Simulation summary

GeLaPd<sub>2</sub>Sb (space group No. 129) by DFT-PBEsol => computed band gap 0.00 eV
intermetallic SrLa<sub>5</sub>Au<sub>6</sub> (space group No. 65) by SG4 => computed band gap 0.00 eV
intermetallic SrCa<sub>2</sub>Al, thin (110)-oriented layer, slab thickness of about 8 Å, indexed in the ordered cell, Ca atoms nearest the surface replaced with Y by DFT-HSE06 => computed band gap 0.00 eV
intermetallic Ti<sub>3</sub>CuZn<sub>2</sub> (space group No. 123), (110)-oriented surface, 5.9 Å thin film by HSE03 => computed band gap 0.00 eV
CsRbAg<sub>6</sub>Te<sub>4</sub> (cesium rubidium silver telluride) (space group No. 12) by HISS+SOC => computed band gap 2.63 eV
intermetallic Zr<sub>4</sub>AuGa (space group No. 124) by DFT-r2SCAN => computed band gap 0.00 eV
Sc3Pd2Cu (space group P-3m1) by HSE12 => computed band gap 0.00 eV
intermetallic Fe<sub>5</sub>Co<sub>3</sub>Pt<sub>2</sub> (space group No. 123), (110)-oriented surface, 7.7 Å thin film by DFT-HSE06 => computed band gap 0.00 eV
intermetallic Fe<sub>4</sub>Al<sub>3</sub>, thin (001)-oriented layer, thickness ≈ 10 Å, indexed as {100} in the underlying cubic cell by HISS => computed band gap 0.00 eV
intermetallic SrPd<sub>2</sub>InSn (space group No. 129), (100)-oriented surface, 9.3 Å thin film by DFT-HSE06 => computed band gap 0.00 eV
Sc2GaSn3, (001) film, about 8 Å thick (on the ordered crystal's own axes), with Zn for the outermost Sn by HISS+SOC => computed band gap 0.00 eV
intermetallic BaPt<sub>2</sub>Zn<sub>2</sub> (space group No. 139), (100)-oriented surface, 6.5 Å thin film by DFT-PBEsol => computed band gap 0.00 eV